Calculated properties

1. In [Fm-3m]: PBEsol density of states within about 0.2 eV of the Fermi level 0.481 states/eV per atom